Simulation summary

* Sn4S2SeTe [Pm], on the lattice of Ge4S2SeTe: rev-vdW-DF2 (remark: doubtful) electronic density of states near the Fermi level (within about 0.2 eV) 0.064 states/eV per atom
* MnP-type AsFe: PBE+D2 (remark: doubtful) electronic density of states near the Fermi level (within about 0.2 eV) 0.301 states/eV per atom